Simulation summary

## Pb substituting for Al at the Σ7 (321)[-111] symmetric tilt grain boundary in fcc Al, boundary decorated with one Pb atom per 0.30 nm², elongated along its normal at 0 K with the cross-section held fixed, bicrystal cell of 52 sites, smallest width 4.9 Å, interboundary distance 14 Å, strain computed from the undecorated bicrystal's length
r²SCAN results
d(Al–Al) of the most-stretched pair at ε = 0%: 3.09 Å
maximum void radius under 0% tensile strain, atomic radii not subtracted: 2.2 Å